Simulation summary

ZrGe [Fm-3m] by r²SCAN+rVV10 → thermal pressure coefficient at 300 K (r2SCAN) 2.63 MPa/K
AlB2-type TiB2 by DFT (r2SCAN) → thermal pressure coefficient at 300 K (r2SCAN) 3.75 MPa/K
monoclinic AlNbO4 [C2/m] by DFT (r2SCAN) → thermal pressure coefficient at 300 K (r2SCAN) 2.01 MPa/K
PaZrTc2 [Fm-3m] by DFT (r2SCAN) → thermal pressure coefficient at 300 K (r2SCAN) 3.09 MPa/K
Zr2BN [Cmcm] by r²SCAN+rVV10 → thermal pressure coefficient at 300 K (r2SCAN) 3.47 MPa/K